First-principles data

| Crystal | Symmetry | Theory | Theoretical Eg [eV] |
|---|---|---|---|
| GaCuPd4P | No. 123 | PBEsol+SOC | 0.00 |
| VMgO3 | No. 63 | GW (G0W0 from r²SCAN) | 3.78 |